gaseous NiOCl2
functional: PBE0-D3(BJ)//ωB97X-D3(BJ)
energy of the triplet relative to the quintet: 19.8 kJ/mol

Cu adatom on pseudomorphic 2 ML Au/Ru(0001)
functional: transition-state theory on RPBE with r²SCAN+rVV10's prefactor
remark: not checked against measurements; the adatom is metastable, as it's lower once it enters or rearranges the surface; the added element's arrangement is assumed; the prefactor is assumed, and may be tenfold off
kex per path, adatom ↔ surface atom (T = 25 °C): 9.6 s⁻¹
kex per path, adatom ↔ surface atom (T = 100 °C): 1900 s⁻¹
kex per path, adatom ↔ surface atom (T = 250 °C): 810000 s⁻¹
kex per path, adatom ↔ surface atom (T = 400 °C): 2.3e+07 s⁻¹